compound  symmetry  case  theory  remark  result
cubic ordered Mg0.25Zn0.75Se  P-43m  potassium interstitial, an ordered alloy, with the pure elements as reservoirs  rev-vdW-DF2 with HSE06 band edges  a lower state may be missing; not checked against measurements  formation energy with the Fermi level at midgap 0.89 eV; most stable charge state with the Fermi level at midgap 1 e
amorphous Ga-Zn oxide (Ga:Zn = 1:5)  -  H atom (neighbours Ga at 1.61 Å (which has 3 O), Zn at 1.92 Å (3 O); nearest O at 2.77 and 2.78 Å) at an O vacancy holding one H (charge 0; as H on metal; the missing O was bonded to 2 Ga and 1 Zn; nearest metals Ga at 1.7 Å, Zn at 2.0 Å, Ga at 2.9 Å, Zn at 3.0 Å and Zn at 3.3 Å)  HSE06 on r²SCAN geometries  a learned potential made the glass; it may ionize in a larger cell; this form is never the stable one in HSE06  site-projected s spin magnetisation (PAW sphere) 0.004 electrons
layered hexagonal AlN co-doped with 8.33 cat% Ca and 8.33 cat% Ti, held flat  -  clamped to the wurtzite phase's (0001) plane at 0% biaxial strain, one quasi-random Al40Ca4Ti4N48 cell  LDA  not checked against measurements  energy above the wurtzite film 323.6 meV per formula unit
In-Ga-Zn oxide (amorphous, 2:1:2 metal atomic ratio)  -  Zn atom (bonded to 4 O at 1.90 to 2.04 Å), defect-free, quenched sample 5  HSE06 on r²SCAN geometries  such values missed their lab check; a learned potential made the glass  ⁶⁷Zn quadrupolar coupling constant C_Q 30.4 MHz